Zn2IrMg in No. 123 by HISS (remark: without LO-TO splitting) → top zone-centre optical mode 325 cm⁻¹